{"formula": "4H-SiC", "case": "As dopant on a Si site adjacent to a Sc dopant on a Si site, 4H polytype, charge +1, spin 1/2, on the hexagonal site of Si and the quasi-cubic site of Si, about Cs symmetry, nucleus: Si with 4 C at 1.86 to 1.88 Å, 1.86 Å from the atom with the most spin, mean of 2 alike", "xc": "PBEsol on HSE06 geometries", "remark": "the isotropic part lacks core polarization", "isotropic hyperfine constant a(²⁹Si) [MHz]": 15.0, "A_dip(²⁹Si) (A∥ = A_iso + 2A_dip) [MHz]": 0.54}
{"formula": "diamond cubic Si", "sg": "Fd-3m", "case": "Se on Si's site next to interstitial Ni, charge +1, spin 1/2, about Cs symmetry, nucleus: Si with 4 Si at 2.35 to 2.36 Å, 9.17 Å from the atom with the most spin", "xc": "DFT-HSE06", "remark": "probably depends on the cell's size; the isotropic part lacks core polarization", "isotropic hyperfine constant a(²⁹Si) [MHz]": -15.6, "A_dip(²⁹Si) (A∥ = A_iso + 2A_dip) [MHz]": -0.89}